1. MgZnO2 (Pmc21) with W on 6.25% of the Zn sites (1.3×10²¹ cm⁻³), ordered alloy, periodic array of neutral dopants, at the undoped r2SCAN lattice, site symmetry 1, no spin-orbit coupling: TASK on r2SCAN geometries (remark: not checked against measurements; another form is close in energy, and other methods may prefer it) calculated mean energy of the lowest majority-spin impurity band in the gap (above the valence band edge) 1.96 eV, calculated bottom of the lowest majority-spin impurity band in the gap (above the valence band edge) 1.82 eV, calculated top of the lowest majority-spin impurity band in the gap (above the valence band edge) 2.08 eV, filling of the lowest majority-spin impurity band in the gap 100 %, share on W of the lowest majority-spin impurity band in the gap 55 %, share on W's neighbors of the lowest majority-spin impurity band in the gap 20 %
2. indium-doped diamond (Fd-3m, 1.56% of C sites substituted, 2.8×10²¹ cm⁻³), regularly spaced neutral dopants, constrained to the pristine r2SCAN cell, no SO coupling: r²SCAN (remark: not checked against measurements; the valence band edge is ill-defined) calculated mean energy of the lowest majority-spin impurity band in the gap (above the valence band edge) 0.16 eV, calculated bottom of the lowest majority-spin impurity band in the gap (above the valence band edge) -0.12 eV, calculated top of the lowest majority-spin impurity band in the gap (above the valence band edge) 0.99 eV, filling of the lowest majority-spin impurity band in the gap 100 %, share on In of the lowest majority-spin impurity band in the gap 27 %, share on In's neighbors of the lowest majority-spin impurity band in the gap 37 %
3. MgZnO2 (Pmc21) with Sb replacing 12.5% of the Mg atoms, i.e. 2.6×10²¹ Sb atoms per cm³, ordered alloy, periodic neutral dopants, undoped r2SCAN lattice, site symmetry m, no SOC: TASK on r2SCAN geometries (remark: not checked against measurements; the host is distorted throughout the cell; another form is close in energy, and other methods may prefer it) calculated mean energy of the lowest majority-spin impurity band in the gap (above the valence band edge) 0.53 eV, calculated bottom of the lowest majority-spin impurity band in the gap (above the valence band edge) 0.31 eV, calculated top of the lowest majority-spin impurity band in the gap (above the valence band edge) 0.62 eV, filling of the lowest majority-spin impurity band in the gap 100 %, share on Sb of the lowest majority-spin impurity band in the gap 20 %, share on Sb's neighbors of the lowest majority-spin impurity band in the gap 58 %